## rutile TiO2 with 2 Al for Ti and 1 O vacancy in 8 formula units, lowest arrangement found, (001) film at -2% biaxial strain, space group Cm, the ideal rutile cell's axes a ≤ b, single domain at 0 K and fixed strain
DFT (LDA) results
remark: the same calculation in r2SCAN+rVV10 missed its lab check; r2SCAN+rVV10 missed a lab check of how strain shifts anatase's soft mode; undoped rutile TiO2 comes out much too soft
electric-field-induced polarisation at 1 MV/cm along the softer of the two film-normal directions: 5.61 μC cm⁻²
out-of-plane energy storage density at 1 MV/cm (softer polarity): 2.81 J/cm³

## KTaO3 (perovskite), (001)-oriented film under -2% biaxial strain, space group P4mm, pseudocubic axes with a ≤ b, single domain, 0 K, constant strain
r2SCAN+rVV10 with PBEsol's Born charges and ε∞ results
remark: this method missed its lab check; the cell is polar, so this may be a frozen ferroelectric's response; r2SCAN+rVV10 missed a lab check of how strain shifts anatase's soft mode; the soft mode is very sensitive to the pseudopotentials
electric-field-induced polarisation at 1 MV/cm along the softer of the two film-normal directions: 2.93 μC cm⁻²
out-of-plane energy storage density at 1 MV/cm (softer polarity): 1.55 J/cm³

## rutile modification of TiO2, (101) film at 0% biaxial strain, space group I212121, the ideal rutile cell's axes, single domain at 0 K and fixed strain
DFT-PBEsol results
remark: the same calculation in r2SCAN+rVV10 missed its lab check; its symmetry isn't settled; r2SCAN+rVV10 missed a lab check of how strain shifts anatase's soft mode; undoped rutile TiO2 comes out much too soft
electric-field-induced polarisation at 1 MV/cm along the softer of the two film-normal directions: 32.40 μC cm⁻²
out-of-plane energy storage density at 1 MV/cm (softer polarity): 10.67 J/cm³

## Sc-substituted rutile TiO2 (8-f.u. supercell, 2 Sc_Ti, 1 oxygen vacancy), lowest arrangement found, (110) film clamped to the lattice of RuO2, space group Imm2, the ideal rutile cell's axes a ≤ b, single domain at 0 K and fixed strain
r2SCAN+rVV10 with PBEsol's Born charges and ε∞ results
remark: this method missed its lab check; for one orientation of the dopants; r2SCAN+rVV10 missed a lab check of how strain shifts anatase's soft mode; undoped rutile TiO2 comes out much too soft
electric-field-induced polarisation at 1 MV/cm along the softer of the two film-normal directions: 1.51 μC cm⁻²
out-of-plane energy storage density at 1 MV/cm (softer polarity): 0.75 J/cm³

## CaTiO3 (perovskite), (001) film at -1% biaxial strain, space group Pm, pseudocubic axes a ≤ b, single domain at 0 K and fixed strain
r2SCAN+rVV10 with PBEsol's Born charges and ε∞ results
remark: this method missed its lab check; functionals disagree on whether it's polar; seems to include a switch that may be irreversible; the cell is polar, so this may be a frozen ferroelectric's response; r2SCAN+rVV10 missed a lab check of how strain shifts anatase's soft mode; r2SCAN+rVV10 overestimates undoped CaTiO3's permittivity
electric-field-induced polarisation at 1 MV/cm along the softer of the two film-normal directions: 31.66 μC cm⁻²
out-of-plane energy storage density at 1 MV/cm (softer polarity): 4.07 J/cm³

## perovskite cell of 4 SrTiO3 units with 3 of its strontium atoms replaced by barium, lowest arrangement found, (110) film at 0% biaxial strain, space group Pm, pseudocubic axes a ≤ b, single domain at 0 K and fixed strain
r2SCAN+rVV10 with PBEsol's Born charges and ε∞ results
remark: this method missed its lab check; for one orientation of the dopants; the cell is polar, so this may be a frozen ferroelectric's response; r2SCAN+rVV10 missed a lab check of how strain shifts anatase's soft mode; omits the quantum motion that keeps real SrTiO3 non-polar
electric-field-induced polarisation at 1 MV/cm along the softer of the two film-normal directions: 5.49 μC cm⁻²
out-of-plane energy storage density at 1 MV/cm (softer polarity): 2.96 J/cm³

## rock-salt MgO with 4 Be for Mg in 16 formula units, one quasi-random cell, (001) film at -1% biaxial strain, space group P1, pseudocubic axes a ≤ b, single domain at 0 K and fixed strain
DFT-PBEsol results
remark: not checked against measurements; r2SCAN+rVV10 missed a lab check of how strain shifts anatase's soft mode; r2SCAN+rVV10 misses the rise in permittivity seen in real (Be,Mg)O films
electric-field-induced polarisation at 1 MV/cm along the softer of the two film-normal directions: 0.93 μC cm⁻²
out-of-plane energy storage density at 1 MV/cm (softer polarity): 0.47 J/cm³

## perovskite cell of 4 SrTiO3 units with 1 of its titanium atoms replaced by zirconium, (001) film coherently strained to SrVO3, space group P4, pseudocubic axes a ≤ b, single domain, 0 K, constant strain
DFT (LDA) results
remark: the same calculation in r2SCAN+rVV10 missed its lab check; for one orientation of the dopants; the cell is polar, so this may be a frozen ferroelectric's response; r2SCAN+rVV10 missed a lab check of how strain shifts anatase's soft mode; omits the quantum motion that keeps real SrTiO3 non-polar
electric-field-induced polarisation at 1 MV/cm along the softer of the two film-normal directions: 3.61 μC cm⁻²
out-of-plane energy storage density at 1 MV/cm (softer polarity): 1.81 J/cm³